First-principles data

According to ωB97X-D3(BJ), gaseous Mo(acac)3⁺ (triplet, cation of: tris(acetylacetonato)molybdenum) has a Hirshfeld charge of the molybdenum atom of 0.82 e, a least positive Hirshfeld charge on one acetylacetonato ligand of 0.05 e, a most positive Hirshfeld charge on one acetylacetonato ligand of 0.06 e, a Hirshfeld spin density on Mo of 1.60, a lowest Hirshfeld spin population on one acetylacetonato ligand of 0.13 and a highest Hirshfeld spin population on one acetylacetonato ligand of 0.16.